Simulation summary

According to LAK with a full core hole on r2SCAN geometries, an O atom (neighbours Zn at 1.99 Å (which has 4 O), Zn at 2.00 Å (4 O), Ga at 2.06 Å (5 O), In at 2.25 Å (5 O); 2.3 Å from the defect) at an O vacancy (charge +2; the missing O was bonded to 1 In, 1 Ga and 2 Zn; nearest metals Zn at 1.8 Å, Zn at 1.8 Å, Ga at 2.7 Å, In at 3.0 Å and Zn at 3.0 Å) in amorphous InGaZnO4 (cooled at 3 K/ps) (remark: such values missed their lab check; a learned potential made the glass; includes a lasting rearrangement of the glass) has a ΔE_onset (O K-edge XAS, relative to the same atom without the defect) of -0.17 eV and an O K-edge XANES centroid shift (same atom, with defect minus without) of -0.24 eV.